Simulation summary

* CoWP (Pnma), -1.2% biaxial strain in the (001) plane: PBEsol DOS near EF (about ±0.4 eV) 0.650 states/eV per atom
* Co7 Ge6 Hf4 (#229), on the lattice of Ti4Co7Ge6: PBEsol DOS near EF (about ±0.4 eV) 0.398 states/eV per atom
* Cr5 N6 Ta1 (#187), at 3 GPa: SCAN DOS near EF (about ±0.4 eV) 0.658 states/eV per atom
* ω-WB₂, -0.8% biaxial strain in the (10-10) plane: PBEsol DOS near EF (about ±0.4 eV) 0.265 states/eV per atom